First-principles data

* amorphous indium-zinc oxide (1:1 In:Zn), H atom (neighbours In at 1.84 Å (which has 5 O), Zn at 1.93 Å (4 O); nearest O at 2.42 and 2.53 Å) at interstitial H (charge -1; as H on metal; nearest metals In at 1.8 Å, Zn at 1.9 Å, In at 2.5 Å, In at 2.8 Å and Zn at 2.8 Å): HSE06 on r2SCAN geometries (remark: such values missed their lab check, which had only other elements; a learned potential made the glass; usually not the lowest form at this charge) quadrupole coupling C_Q of ²H 0.055 MHz, field-gradient asymmetry η 0.10
* O_i in amorphous Ga2O3, at a site where it rests at charge 0 as a peroxide ion, with O bonded to Ga at 1.88 Å, Ga at 2.15 Å, and O bonded to Ga at 1.98 Å, Ga at 2.08 Å: DD-PBE0 (remark: a learned potential made the glass; not checked against measurements, and a related check on crystals missed; one site in one model) transition level below conduction band (0/-2) 2.35 eV, transition level above valence band (0/-2) 2.39 eV
* rutile TiO2 (space group P42/mnm), Cu on Ti's site, charge -1, spin 1, about D2h symmetry, nucleus: Ti with 6 O at 1.92 to 2.04 Å, 3.52 Å from the atom with the most spin, mean of 4 alike: DD-PBE0 on HSE06 geometries (remark: hardly checked against measurements for such a metal) isotropic ⁴⁷Ti hyperfine coupling a -0.75 MHz, axial ⁴⁷Ti hyperfine coupling b (A∥ = a + 2b) -0.22 MHz
* yttrium-doped wurtzite Al0.67Sc0.33N (8.33% of cation sites), (0001) film at -2% biaxial strain, one quasi-random Al28Sc16Y4N48 cell, single domain: LDA (remark: not checked against measurements) elastic constant C11 283 GPa, elastic constant C12 162 GPa, elastic constant C13 139 GPa, elastic constant C33 222 GPa, elastic constant C44 79 GPa
* GaN(0001), with OH on three in four of the top Ga atoms and H2O on the rest, band of the Ga-O stretch of OH2 bonded to Ga (mixed with the torsion of OH bonded to Ga; 3 modes per cell), 1.0 nm² cell: r2SCAN+rVV10 (remark: the slab has an unscreened polarization field) harmonic wavenumber of the band's lowest mode 473 cm-1, harmonic wavenumber of the band's highest mode 489 cm-1
* adsorbed Ru(CO) on Ru(0001) with preadsorbed O at 11.8 atoms/nm², 1.02 nm² cell: optB88-vdW//rev-vdW-DF2 (remark: the same calculation in rev-vdW-DF2 missed its lab check on clean surfaces) formation energy (against Ru(s), CH4(g), H2O(g) and H2(g)) 2.67 eV, change in adsorption energy from the clean surface (positive if weaker) 0.54 eV
* gas-phase reaction [Mg(OH)2]2 → 2 Mg(OH)2: PBE0-D3(BJ) (remark: not checked against measurements) dissociation enthalpy at 298 K 285.9 kJ/mol, reaction entropy at 298 K and 1 bar 186 J/(mol K)
* reaction of the silicon oxynitride model cluster Si(NH2)3-OSiH3 with HF in water to break the Si–O bond, 3 further explicit waters, etchant at 1 mol/L, associative path: ωB97M-V/SMD//B3LYP-D4 (remark: this method missed its lab check) electronic energy of the third intermediate relative to the separated reactants (adduct) -145.7 kJ/mol, electronic energy of the fourth transition state relative to the separated reactants (Si-O breaks) -69.6 kJ/mol, electronic energy of the product complex relative to the separated reactants -147.5 kJ/mol
* reaction [VO2(H2O)4]⁺ + C3H4O4 ⇌ [VO2(C3H4O4)(H2O)3]⁺ + H2O in aqueous solution, ligand, in any protonation state: malonate: ωB97M-V/C-PCM//B3LYP-D4 with no outer waters (remark: not checked against measurements, and ωB97M-V/SMD's mean absolute error on binding constants is 8.1 log units) log10 of the equilibrium constant at 25 °C -1.1
* a-Si3N4 with 4.3 NH2/nm² and 4.3 NH/nm², reaction N-H* + SiMe3Cl → N-SiMe3* + HCl (SiMe3Cl = chlorotrimethylsilane), 1.16 nm² cell, gas at 10 Pa: transition-state theory on ωB97M-V//r2SCAN+rVV10 (remark: not checked against measurements; its edge-sharing tetrahedra may be unusually reactive; one patch of a glass that a learned potential made; the adsorbed by-product has given its proton to another atom; the slab has a lower form) Arrhenius activation energy of desorption of the gaseous product (250 °C) 0.51 eV, log10 of the rate constant of desorption of the gaseous product in s⁻¹ (250 °C) 11.1
* h-boron nitride (space group P63/mmc), substitutional Cd on the B site: HSE06 (remark: this charge state isn't settled) distance from the Cd atom to its nearest neighbour, N (charge +1) 2.14 Å, displacement of the Cd atom from the lattice site (charge +1) 1.32 Å, distance from the Cd atom to its nearest neighbour, N (charge 0) 2.08 Å, displacement of the Cd atom from the lattice site (charge 0) 1.23 Å, distance from the Cd atom to its nearest neighbour, N (charge -1) 2.06 Å, displacement of the Cd atom from the lattice site (charge -1) 1.19 Å
* pseudomorphic Pt/TiN(100) with a clean substrate surface, 3 monolayers: r2SCAN+rVV10 work function 5.78 eV, shortest distance from the first layer to substrate N 2.07 Å, Bader charge per atom of the first layer -0.24 e, magnitude of the top layer's Hirshfeld spin moment per atom 0.40 μB, top layer's d-band centre relative to the Fermi level -2.11 eV